| crystal | space group | case | theory | remark | result |
|---|---|---|---|---|---|
| Ba3ScMnO6 | C2/c | - | PBE+U | - | net moment 0.36 μB/atom |
| hexagonal boron nitride | - | -1.6% [1-100] uniaxial strain | LDA | - | energy relative to the unstrained cell 6.114 meV/atom; uniaxial stress, positive in tension -13.99 GPa |
| SrSc2TiO6 | R32 | - | PBEsol | - | computed band gap 2.30 eV |
| ZrGeSi2O8 | P3m1 | cell parameters taken from TiGeSi2O8 | r2SCAN+rVV10 | - | mean electron mass 0.69 m_e |
| GaIn2S3 | Immm | - | PBEsol | doubtful: it includes the strain energy of another functional's geometry | energy of formation -0.44 eV/atom |
| AlBN2 | P3m1 | biaxial ε_∥ = +1.5%, (0001) plane | HSE06@PBE | - | computed band gap 5.05 eV |
| Tl3Al3P3SbAs2 | P31m | at 4 GPa | PET-MAD-S 1.6 (machine-learned potential) | - | volume 24.7 Å³/atom |
| TiZr2HfO8 | Pm | - | GW (G0W0 from PBE) | - | computed smallest direct gap 5.727 eV |